Simulation summary

| compound | case | theory | remark | calculated electronic band gap (counting any defect levels) [eV] |
|---|---|---|---|---|
| dual cation-doped m-Hf₀.₅Zr₀.₅O₂ (P21/c) with Gd on 12.5% and Ge on 6.25% of cation sites and charge-compensating vacancies on 3.12% of O sites | stress-free, one quasi-random Hf13Zr13Gd4Ge2O62 cell | HSE06 on r2SCAN+rVV10 geometries | not checked against measurements; 4f levels left out | 5.18 |